Computed values

alpha-GaN, boron-iron pair (B_Ga–Fe_Ga), charge 0, spin 5/2, about C1 symmetry, nucleus: N with 3 Ga at 1.95 Å and 1 Fe at 1.96 Å, 1.96 Å from the atom with the most spin
functional: HSE06 hybrid DFT
¹⁴N isotropic hyperfine coupling constant: 5.27 MHz
¹⁴N anisotropic hyperfine constant b (A∥ = a + 2b): 1.02 MHz
¹⁴N nuclear quadrupole coupling constant: -0.78 MHz
ηQ: 0.11
Voronoi spin population of the atom: 0.172 electrons
atomic s spin population ρs (PAW sphere): 0.010 electrons

wurtzite AlN, zirconium-nitrogen pair (Zr_Al–N_i), charge +1, spin 1/2, about C1 symmetry, nucleus: N with 1 N at 1.34 Å, 2 Al at 1.87 to 1.91 Å and 1 Zr at 2.16 Å, part of the defect, 1.34 Å from the atom with the most spin
functional: DD-PBE0 on HSE06 geometries
¹⁴N isotropic hyperfine coupling constant: 5.80 MHz
¹⁴N anisotropic hyperfine constant b (A∥ = a + 2b): 15.2 MHz
Voronoi spin population of the atom: 0.257 electrons